First-principles data

According to r2SCAN+rVV10, the band of the wag of NH2 bonded to Al (mixed with the rock of NH2 bonded to Al; the higher in wavenumber of 2 such; one mode per cell) at the reacting site before the step N-H* + N-Hf(NH2)3* → (N)2Hf(NH2)2* + NH3 (earlier: HfCl4 binds at N-H and loses Cl as HCl, then NH3 replaces the grafted group's Cl with NH2, releasing HCl (three times)) on AlN(10-10) surface with each top-layer Al capped by one NH$_2$ and each top-layer N by one H (0.9 nm² supercell) has a relative contribution of the named vibration to the band of 30 %.
According to PBEsol, 3-atom copper nucleus on α-cristobalite SiO$_2$(101) bearing 4.9 single (non-geminal) silanols per nm² (most stable configuration found, no reaction with the surface) (remark: the same calculation in r2SCAN+rVV10 missed its lab check; may include a change of the surface itself; the intact adatom is only metastable) has a −E$_{form}$ per atom of the adsorbed cluster, relative to isolated adatoms (positive = stable) of 1.22 eV and a detachment energy of one atom to an isolated adatom of 1.22 eV.
According to PBEsol on r2SCAN geometries, interstitial O (4.3 Å into the monoclinic ZrO2(010) from the electrode's outer plane; nearest its centre are O at 0.0 Å, Zr at 2.1 Å and Zr at 2.1 Å) in a stack of (010)-oriented monoclinic ZrO$_2$ between two (001)-oriented TiN electrodes with O added at an areal density of 5.5 nm⁻² (remark: atoms' shifts narrowly missed their lab check; one small model of the interface; includes a wider rearrangement of the stack) has an initial-state ΔBE(O 1s) due to the defect (single atom, higher ΔBE of 2 site types 3.5 Å from defect center) of -0.08 eV.
At the DD-PBE0 on HSE06 geometries level, the Te$_{\mathrm{Si}}$–O$_{\mathrm{i}}$ center in c-Si (charge +1, spin 1/2, about Cs symmetry, nucleus: Si with 4 Si at 2.35 to 2.36 Å, 5.78 Å from the atom with the most spin, mean of 2 alike) (remark: probably depends on the cell's size) shows a net unpaired spin inside the atomic Voronoi polyhedron of 0.006 electrons.
According to rev-vdW-DF2, Ni(cyclo[C(CHCH3)CHCHCHCH])(EtCp) adsorbed on Al-terminated NiAl(100) (remark: this method missed its lab check; a bond is so stretched that an adsorbate may be little more than its pieces) has a formation energy with Ni(s), CH$_4$(g) and H$_2$(g) as reference states of 10.19 eV.
At the HSE06 on r2SCAN geometries level, an O atom (bonded to 2 In and 2 Zn; 3.04 Å from the defect) at an O vacancy (charge 0; the missing O was bonded to 3 In; nearest metals In at 1.5 Å, In at 2.2 Å, In at 2.6 Å, In at 3.5 Å and Zn at 3.5 Å) in amorphous indium gallium zinc oxide with an atomic ratio of In:Ga:Zn = 5:1:6 (remark: such values missed their lab check; a learned potential made the glass; includes a lasting rearrangement of the glass; the sign means little, as η is near 1) shows a ¹⁷O quadrupolar coupling constant C_Q of -2.63 MHz.
At the r2SCAN level, a single interstitial Co atom in a-Ta$_3$N$_5$ (q = +1, ensemble mean over amorphous models, lowest-energy site in each) (remark: this method missed its lab check; a learned potential made the glass) shows a NN distance around Co of 1.95 angstrom.
At the HSE06 on r2SCAN+rVV10 geometries level, layered hexagonal AlN (layers constrained to be planar) co-doped with 2.08% Ca on the cation sublattice and 2.08% O on the anion sublattice (zero pressure, one Al$_{47}$CaN$_{47}$O SQS) (remark: this method missed its lab check) shows a computed E$_g$ (counting any defect levels) of 4.59 eV.
At the RPBE//rev-vdW-DF2 level, hydrogen transfer from adsorbed SiH$_3$ to the Si-terminated HfSi(210) surface (b < c < a setting) to form adsorbed SiH$_2$ (remark: not checked against measurements) shows a reaction energy for separately adsorbed reactants and products of 0.07 eV.
At the PBE0-D3(BJ)//ωB97X-D3(BJ) level, the post-reaction complex for the gas-phase ligand metathesis SiBr$_4$ + Al(C$_2$H$_5$)$_3$ → SiBr$_3$CH$_2$CH$_3$ + Al(C$_2$H$_5$)$_2$Br (calculated as a singlet) (remark: not checked against measurements) shows an enthalpy at 298 K with respect to the infinitely separated reactants of -165.1 kJ mol⁻¹.
At the HSE06 + one-dimensional multiphonon theory level, the B$_{\mathrm{C}}$–V$_{\mathrm{C}}$ center in diamond (C) (μ$_{tot}$(q = -2) = 1 μB, μ$_{tot}$(q = -3) = 0 μB) (remark: the pair isn't bound at some charges; an unsure charge correction; the repulsion is overstated; such values missed their lab check badly, and real capture can be far faster) shows a σ$_n$ (direct multiphonon, 300 K, q = -2) of 1.5e-21 cm², a σ$_n$ (direct multiphonon, 150 K, q = -2) of 2.9e-23 cm², a σ$_n$ (direct multiphonon, 450 K, q = -2) of 8.5e-21 cm², an electron trapping coefficient at 300 K via direct multiphonon emission, trap charge state -2 prior to capture of 2.5e-14 cm³/s and a thermal activation energy of σ$_n$ near 300 K, electron capture at q = -2 of 0.12 eV.
According to r2SCAN on HSE06 geometries, Al on Zr's site next to interstitial H in monoclinic ZrO2 (P21/c) (charge -1, spin 1/2, about C1 symmetry, nucleus: Zr with 7 O at 2.03 to 2.31 Å, 3.92 Å from the atom with the most spin) (remark: this charge is never the stable one) has a net unpaired spin inside the atomic Voronoi polyhedron of 0.036 electrons.
At the r2SCAN ΔSCF on HSE06 geometries level, an O atom (bonded to 4 In at 2.16 to 2.27 Å; 2.8 Å from the defect's centre; 4.8 Å into the amorphous In2O3 from the interface) at an O vacancy with added 2 F (charge 0; 5.5 Å into the amorphous In2O3 from the interface) in a stack of a-HfO$_2$/a-In$_2$O$_3$ stack (remark: atoms' shifts narrowly missed their lab check; one small model of the interface; includes a wider rearrangement of the stack) shows an O 1s XPS peak shift toward higher binding energy from the average position inside the amorphous In$_2$O$_3$ before the defect is introduced of 0.60 eV.
According to HSE06, the Ba$_{\mathrm{Hf}}$–V$_{\mathrm{O}}$ center in monoclinic HfO$_2$ (No. 14) (charge -1, spin 1/2, on the O site with 3 Hf at a mean 2.08 Å, about C1 symmetry, nucleus: Ba with 8 O at 2.38 to 3.37 Å, part of the defect, 3.54 Å from the atom with the most spin) (remark: the isotropic part lacks core polarization) has a principal ¹³⁷Ba hyperfine value (smallest in size) of 403 MHz, a principal ¹³⁷Ba hyperfine value (middle in size) of 406 MHz and a principal ¹³⁷Ba hyperfine value (largest in size) of 544 MHz.
According to r2SCAN, interstitial Ni (Ni$_{\mathrm{i}}$) diffusion in α-quartz GeO$_2$ (No. 152) (path: the lowest for long-range travel along one line, charge +2) (remark: a rival form or path lies close; the supercell may bias an open shell's anisotropy; not checked against measurements) has a lowest eigenvalue of the saddle-point elastic dipole tensor relative to the orientation-averaged ground state (positive for lattice expansion) of -1.8 eV, a ΔP$_2$ (ΔP$_1$ ≤ ΔP$_2$ ≤ ΔP$_3$), principal values of the saddle-point elastic dipole minus the orientation-averaged ground-state dipole, positive = expansive of -1.5 eV and a largest principal value of the saddle-point elastic dipole tensor relative to the orientationally averaged ground-state dipole tensor (positive for lattice expansion) of 3.2 eV.
According to r2SCAN, a Ga atom (bonded to 5 O; 3.39 Å from the defect) at an O vacancy holding one H (charge -1; as H on metal; the missing O was bonded to 1 In and 2 Ga; nearest metals Ga at 1.7 Å, Ga at 2.1 Å, Ga at 2.5 Å, In at 3.2 Å and In at 3.4 Å) in amorphous In-Ga-Zn oxide (In:Ga:Zn = 1:2:1) (remark: not checked against measurements; a learned potential made the glass; metals trap two of the electrons, and in HSE06 such forms are almost never as stable as charge +1; includes a lasting rearrangement of the glass; without the cell's charged background, about 0.2 eV higher per unit of positive charge; with the core hole its sign may differ) has an initial-state chemical shift of the Ga 1s binding energy from its mean in the defect-free film of -0.45 eV and an initial-state Ga 1s core-level binding energy shift relative to the same atom in the defect-free structure of 0.03 eV.
At the ωB97M-V/SMD//B3LYP-D4 level, Si-Si bond cleavage in Si(SiH$_3$)F$_2$-SiH$_3$ (a cluster model of silicon) by F⁻ in aqueous solution (etchant at 1 mol/L, no additional explicit waters, associative path) (remark: this method missed its lab check; rough, as its top isn't a saddle; with so few waters the barrier may be far off) shows an in vacuo electronic energy contribution to the free energy of activation at 25 °C of 94.8 kJ mol⁻¹, an implicit solvation contribution to the free energy barrier at 25 °C of -18.1 kJ mol⁻¹, a ΔZPVE term in ΔG‡ (25 °C) of -6.9 kJ mol⁻¹, a thermal contribution to the activation enthalpy (excluding zero-point energy) at 25 °C of 1.0 kJ mol⁻¹ and a contribution of the entropy of activation to ΔG‡ at 25 °C (−TΔS‡) of -4.8 kJ mol⁻¹.
According to PBEsol, layered hexagonal (held flat) AlN with Sr on 12.5% of the cation sites and Si on 12.5% of the cation sites (stress-free, one quasi-random Al36Sr6Si6N48 cell) (remark: not checked against measurements) has a cell parameter a of 3.402 angstrom and a c lattice parameter of 4.297 angstrom.
At the r2SCAN ΔSCF on HSE06 geometries level, a Ge atom (bonded to 1 O at 1.84 Å and 3 Ge at 2.49 to 2.55 Å; 0.0 Å from the defect's centre; 0.3 Å into the Ge from the interface) at a Ge dangling bond (backed by three Ge) (charge +1; 0.3 Å into the Ge from the interface) in a stack of Al$_2$O$_3$ on (001)-oriented Ge (remark: atoms' shifts narrowly missed their lab check; one small model of the interface; includes a wider rearrangement of the stack; a final state kept from drawing electrons into an empty level) shows a ΔE$_B$(Ge 2p) relative to the same atom in the defect-free system of 1.13 eV.
According to ωB97M-V/SMD//B3LYP-D4, the third transition state in the aqueous cleavage of the Si-C bond of SiF3-CH2Si(OH)3 (a cluster model of SiC or SiCO) by F⁻ (3 further explicit waters, etchant at 1 mol/L, associative path; at this point: Si-C breaks and H transfer) has a Si–C(leaving group) Wiberg bond index of 0.37, an IAO charge on the central Si atom of 1.98 e and an IAO-derived partial atomic charge on the C being displaced of -1.18 e.
At the PBEsol ΔSCF on r2SCAN+rVV10 geometries level, a surface O atom (bonded to 2 Al, and to Ga of the adsorbate; level with the adsorbate-free surface's top heavy atom; one of 2 alike) beside the adsorbed product of the step O-H* + O-GaEt2* → (O)2GaEt* + C2H6 (earlier: GaEt3 binds at O-H and loses Et as C2H6) on hydroxylated α-Al$_2$O$_3$(0001) surface with 15.3 bridging OH groups per nm² (surface concentration Γ = 0.73 nm⁻²) (remark: its lab check passed, but had no case like this; the product may have lower forms) shows an O 1s binding energy (referenced to the vacuum level of the adsorbate-free surface, calibrated to one measured line) of 533.96 eV and an O 1s BE shift from the substrate signal of -0.38 eV.
At the r2SCAN-D4/SMD//B3LYP-D4 with 12 explicit outer waters level, the aqueous ligand substitution [Sb(OH)$_3$] + H$_4$SiO$_4$ → [Sb(H$_3$SiO$_4$)(OH)$_2$] + H$_2$O (ligand, in any protonation state: silicate) (remark: not checked against measurements, and ωB97M-V/SMD's mean absolute error on binding constants is 2.5 log units) shows a log K at 25 °C of 0.0.
At the HSE06 ΔSCF level, a Si atom (bonded to 4 Si at 2.35 to 2.36 Å; 5.8 Å from the defect's centre; 7.2 Å into the Si from the interface) at interstitial H (charge -1; 7.4 Å into the Si from the interface) in a stack of Al$_2$O$_3$ on (001)-oriented Si (remark: atoms' shifts narrowly missed their lab check; one small model of the interface; the frozen core made Si's shifts 12% too large in test molecules) shows a ΔE$_B$(Si 2p) relative to the same atom in the defect-free system of -0.28 eV.
According to r2SCAN+rVV10//rev-vdW-DF2, SiH$_3$CH$_3$ adsorbed on Si-terminated NiSi$_2$(111) precovered with 15.6 Ni per nm² (1.15 nm² surface supercell) (remark: the same calculation in rev-vdW-DF2 missed its lab check on clean surfaces; it binds differently on the clean surface) has a coverage-induced change in adsorption energy from the clean surface (positive if weaker) of -1.69 eV.
At the ωB97M-V/SMD//B3LYP-D4 level, solution-phase oxidation of the Si-Si linkage of SiF$_3$-SiF$_3$ (a molecular cluster representing silicon) by H$_2$O$_2$ in water (stepwise oxidation mechanism, 3 additional explicit waters, etchant concentration 1 mol/L) (remark: this method missed its lab check; the change with temperature is unreliable) shows a ΔG‡(80 °C, largest rise from reactants or any earlier minimum) of 28.0 kJ mol⁻¹ and a log₁₀(k$_{TST}$/s⁻¹) per bond (80 °C, [etchant] = 1 M) of 8.7.
At the PBEsol level, GaP (No. 216) (sheared along [-1-12] on (111), cell otherwise free to relax) (remark: the same calculation in r2SCAN missed its lab check) shows an ideal shear strength (first maximum of the true stress) of 12.0 GPa.
According to harmonic transition-state theory on RPBE//rev-vdW-DF2, Al–Cp bond cleavage in adsorbed Al(N(CH$_3$)$_2$)(Cp) that leaves both Al(N(CH$_3$)$_2$) and Cp bound to Al/Ru-terminated RuAl(110) has a log10(k$_{rev}$/s⁻¹) at 300 °C, per site at unit coverages of 4.5.
At the PBE0-D3(BJ)//ωB97X-D3(BJ) level, the bimolecular gas-phase O-transfer step from IrCl(CO)$_3$ + N$_2$O to IrOCl(CO)$_3$ + N$_2$ (remark: the same calculation in ωB97M-V missed its lab check on activation energies; part of the path wasn't followed, so the barrier may be higher; a far lower saddle may exist) shows an enthalpy of activation at 298 K (singlet pathway, from separated reactants) of 210.4 kJ mol⁻¹.
According to RPBE on r2SCAN geometries, the recoil ejection of IrO from the surface of Ir(111), with a quarter layer of O in fcc hollows (2×2) (kick along the outward normal to the group IrO as a whole with ligands that it shared with its neighbours, which has 9 Ir-Ir and 2 O-Ir bonds to the surface and whose Ir lies 1.22 Å below the highest atom, 1.02 nm² cell at 0 K) (remark: the same calculation in r2SCAN missed its lab check on differences between elements' cohesive energies) has an E$_{removal}$ (neutral IrO to infinite separation, unrelaxed) of 8.43 eV.
At the r2SCAN level, GaAlAs$_2$ (P-4m2) with a substitutional S concentration of 3.4×10²⁰/cm³ (1.56% of As lattice sites) (neutral dopants arranged periodically in an ordered alloy, fixed undoped r2SCAN cell, without spin-orbit interaction) (remark: not checked against measurements) shows a ΔE of the lowest split CBM level (doped minus undoped) of -0.134 eV, an unfolding weight of the lowest-energy CBM sublevel of 32 %, an E(2nd-lowest split CBM level, doped) − E$_{CBM}$(undoped) of -0.027 eV, a spectral weight of the second-lowest sublevel of the split CBM of 49 %, a doping-induced shift of the third-lowest CBM sublevel of 0.042 eV and a weight of the third-lowest level split from the CBM of 15 %.
According to CCSD(T)//ωB97X-D3(BJ), the neutral-Cl-loss channel of dissociative electron attachment to gaseous BCl$_3$(py), giving BCl$_2$(py)⁻ (py: pyridine) (remark: not checked against measurements) has a 0 K thermochemical limit for the reaction of 2.81 eV.
At the optB88-vdW//rev-vdW-DF2 level, MoF₅* + SiI₃* → MoF₄* + SiFI₃* on the Si-terminated hexagonal MoSi₂(10-11) surface (remark: this method puts whole depositions too far uphill; the surface itself rearranges; an adsorbate has partly split) shows a reaction energy for separately adsorbed reactants and products of 0.23 eV.